DFT results

Compound; Space group; Method; Result
ScTlSe2; P63/mmc; r2SCAN; "density 6.465 g/cc; average distance from each atom to its closest neighbor 2.871 Å; lattice constant a 3.951 Å; unit-cell parameter c 15.47 Å; mean distance between the scandium site and the 6 closest atoms 2.733 Å"
TiWSi2O8; #44; r2SCAN; "density 6.159 g/cc; average distance from each atom to its closest neighbor 1.790 Å; unit cell dimension b 6.220 Å; unit-cell parameter c 5.902 Å; mean separation ⟨d⟩ between tungsten and its 6 closest neighbors 1.973 Å; mean separation ⟨d⟩ between titanium and its 6 closest neighbors 2.003 Å"